Compound	Space group	Case	Method	Remark	Result
rhombohedral ScRh₄Ga₃	R3̄m	-	DFT (LDA)	-	mean density of states in a window of roughly ±0.4 eV centred on EF 0.345 states/eV per atom
tetragonal ordered In₀.₈Ga₀.₂P₀.₈As₀.₂ (100) surface	I4̄m2	thickness t = 4.1 Å	HISS+SOC	-	calculated lowest direct bandgap 2.255 eV
rhombohedral Pd₃Te₈	R3̄	platinum dopant on a palladium site (PtPd), 1 out of 9	DFT-PBEsol	-	substitution energy -0.01 eV
wolframite-type MgMoO₄	-	silver dopant on a molybdenum site (AgMo), 1 out of 4	DFT-r2SCAN	-	net spin magnetization integrated over the cell 1 Bohr magnetons; maximum spin magnetic moment on a single atom 0.413 Bohr magnetons
SrZn2Sn2	P21/m	(100) surface, 18.7 Å film	DFT-r2SCAN	-	average nearest-neighbor distance ⟨dNN⟩ 2.836 angstrom; slab thickness between the outermost nuclei 16.43 angstrom; minimum distance between any two atoms 2.609 angstrom
triclinic ordered Zn₀.₅Hg₀.₅GeP₁.₅As₀.₅	P1	-	DFT-r2SCAN	-	bulk modulus B0 76 GPa
cubic HfCrRuAl (110) surface	F4̄3m	thickness t = 19.8 Å	DFT-HSE06	doubtful	vacuum work function 4.26 eV
orthorhombic YScSb₂	Pmmn	-	DFT-PBEsol	-	enthalpy of formation -1.08 eV per atom
tetragonal Ta₅Mo₂	I4/mmm	-	DFT-PBEsol	-	calculated energy band gap 0.00 eV
hexagonal Mg₃Y₃RhPd₂ (101̄0) surface	P6̄2m	thickness t = 6.3 Å	DFT-HSE06	doubtful	mean density of states in a window of roughly ±0.2 eV centred on EF 0.550 states/eV per atom
tetragonal Nb₅W₄	I4/mmm	-	DFT-r2SCAN	-	mean density of states in a window of roughly ±0.4 eV centred on EF 0.779 states/eV per atom
rhombohedral Y₄Ag₃Ga	R3̄m	neutral silver-on-yttrium antisite (AgY) (next to 5 Ag and 3 Ga), 32 atoms/cell	DFT-r2SCAN	-	mean density of states in a window of roughly ±0.4 eV centred on EF 0.683 states/eV per atom
trigonal AuCuInSn₃	P3m1	-	DFT-r2SCAN	-	cell length a 4.417 angstrom; lattice constant c 16.61 angstrom
monoclinic ordered Hf₀.₅Ti₂.₅N₂O₃	Cm	zirconium dopant on a titanium site (ZrTi) (site 2 of 5), 1 out of 15	optPBE-vdW	doubtful: it includes the strain energy of another functional's geometry	substitution energy -0.56 eV
trigonal Ni₂In₃	P3̄m1	-	DFT-PBEsol	-	mean density of states in a window of roughly ±0.2 eV centred on EF 0.333 states/eV per atom
trigonal In₂Sn₇ (101̄1) surface	P3̄1m	thickness t = 8.5 Å	HSE12s+SOC	doubtful: it includes the strain energy of another functional's geometry	surface energy γ 0.37 J/m2
tetragonal MgScZr₂ (110) surface	P4mm	thickness t = 8.9 Å	r2SCAN+SOC	-	vacuum work function 3.56 eV
KNaCu2Te2	P-3m1	(11-20) surface, 11.0 Å film	DFT-HSE06	-	calculated lowest direct bandgap 2.134 eV
monoclinic KAs₂ (110) surface	C2/m	thickness t = 13.7 Å	DFT-PBEsol	-	surface energy γ 0.49 J/m2
monoclinic In₁₃SnP₈As₄Sb₂	C2	-	DFT-HSE06	-	calculated largest energy gap near the Fermi level 0.310 eV; calculated energy of the lowest unoccupied state relative to the highest occupied state 0.000 eV
monoclinic BiRhBr₆	C2	two-dimensional crystal, 1-layer	r2SCAN+rVV10	doubtful: it includes the strain energy of another functional's geometry	enthalpy of formation -0.83 eV per atom
rhombohedral SrLa₂SnO₆	R3̄	-	r2SCAN+SOC	-	calculated largest energy gap near the Fermi level 4.413 eV; calculated energy of the lowest unoccupied state relative to the highest occupied state 4.413 eV
rhombohedral YAu₄Zn₃	R3̄m	zirconium dopant on an yttrium site (ZrY), 1 out of 4	DFT (LDA)	-	mean density of states in a window of roughly ±0.4 eV centred on EF 0.377 states/eV per atom
Nb3Zr3GeSi2	P-62m	-	MN15-L	-	mean density of states in a window of roughly ±0.4 eV centred on EF 0.612 states/eV per atom